At the r2SCAN level, Ir2Y3(110) (I4/mcm, No. 140) (Y8Ir10 termination above Ir) shows a workfunction of 3.44 eV.
At the r2SCAN level, the (11-21) surface of ErPtIn (P-62m) (ending in Pt0.5In (out of PtIn) over Er) shows a workfunction of 4.03 eV.
At the r2SCAN level, ScY(101) (Pmma, No. 51) (half a plane of Sc termination above Y) shows a workfunction of 3.20 eV.
According to r2SCAN, cubic Laves phase Rh2Y(110) (YRh termination above Rh) has a workfunction of 3.50 eV.
According to r2SCAN, Ti5La5O17(100) (Pnnm, No. 58) (O (out of 5 O) termination above 4 O (out of 5 O) and O) has a workfunction of 3.24 eV.
According to r2SCAN, RuNi3La2(0001) (R-3m, No. 166) (La termination above 3 Ni) has a workfunction of 2.27 eV.
At the r2SCAN level, the (11-22) surface of SrAgGa (P-6m2) (ending in half a plane of SrAgGa over SrAgGa) shows a workfunction of 2.89 eV.
At the r2SCAN level, Al2Sr3Si2(011) (Immm, No. 71) (Sr termination above Si) shows a workfunction of 2.40 eV.
At the r2SCAN level, PtRh4Sr2B4(111) (Fmmm, No. 69) (Sr termination above B) shows a workfunction of 2.63 eV.
At the r2SCAN level, gamma′-trinickel aluminide(110) (Pm-3m, No. 221) (half a plane of Ni termination above NiAl) shows a workfunction of 4.31 eV.
At the r2SCAN level, Nb7Sr6O21(10-11) (R-3, No. 148) (SrO termination above NbO2 and O) shows a workfunction of 3.07 eV.
According to r2SCAN, AlCu3(101) (I4/mmm, No. 139) (Cu termination above Al) has a workfunction of 4.22 eV.
According to r2SCAN, ZnPt2Nb(101) (P4/mmm, No. 123) (half a plane of Zn termination above Pt) has a workfunction of 4.74 eV.
At the r2SCAN level, CuSi2P3(100) (Imm2, No. 44) (CuSi2P3 termination above CuSi2P3) shows a workfunction of 5.29 eV.
At the r2SCAN level, SnCu2SeS2(110) (Cmc2_1, No. 36) (CuS termination above CuS) shows a workfunction of 5.62 eV.
According to r2SCAN+rVV10, RhY6Sb2(11-20) (P-62m, No. 189) (Y termination above 2 Y) has a workfunction of 3.23 eV.